First-principles data

crystal & space group & system & theory & remark & surface energy σ [J/m2] \\
\hline
CsRbPtC2 & P3m1 & (11-20) surface, 5.5 Å film & r2SCAN & - & 0.22 \\
Ir-Co compound IrCo4 & I4/mmm & (001)-oriented surface, t_film = 8.5 Å & PBEsol & - & 2.93 \\
Ta-Mo compound Ta6Mo & I4/mmm & (001)-oriented surface, t_film = 11.5 Å & HSE06 & doubtful: it includes the strain energy of another functional's geometry & 2.74 \\
VGeSb & P4/nmm & (100) surface, 9.0 Å film & HSE06 & doubtful: it includes the strain energy of another functional's geometry & 1.12 \\
Ba-Mg-Bi compound Ba2MgBi2 & Cmc2_1 & (110)-oriented surface, t_film = 14.4 Å & PBEsol & - & 0.67 \\
L12 ZrAl3 & Pm-3m & (111) surface, 4.7 Å film & LDA & doubtful: it includes the strain energy of another functional's geometry & 1.56 \\
Ba-Ir-Rh-In compound BaIrRh2In4 & R-3m & (10-10)-oriented surface, t_film = 3.9 Å & PET-OMat-S (machine-learned potential) & - & 0.78 \\
Co-Pt-Ni compound Co4Pt3Ni & Immm & (010)-oriented surface, t_film = 5.6 Å & MACE-MPA-0 (machine-learned potential) & - & 2.15 \\
La6ZnBi2 & P-62m & (10-10) surface, 15.0 Å film & HSE06 & doubtful: it includes the strain energy of another functional's geometry & 0.72 \\
InAl2P2As & P6_3mc & (10-10)-oriented surface, t_film = 10.4 Å & HSE06 & - & 0.61 \\
RuB (ruthenium monoboride) & Immm & (010)-oriented surface, t_film = 4.9 Å & r2SCAN & - & 3.24 \\
Ca-Pd-Cu compound Ca2Pd2Cu & Fdd2 & (100)-oriented surface, t_film = 4.8 Å & SevenNet-0 (machine-learned potential) & - & 0.87 \\
CaFeO2Cl & C2/m & (100) surface, 14.1 Å film & SevenNet-0 (machine-learned potential) & not the ground state & 0.70 \\
Cs2SbOF5 & I4mm & (100)-oriented surface, t_film = 6.3 Å & PBEsol & - & 0.10 \\
Sr2AuCu & P21/m & (010) surface, 8.9 Å film & SOGGA & doubtful: it includes the strain energy of another functional's geometry & 0.70 \\
MgTl2SiTe4 & I-42m & (100)-oriented surface, t_film = 8.3 Å & r2SCAN & - & 0.17 \\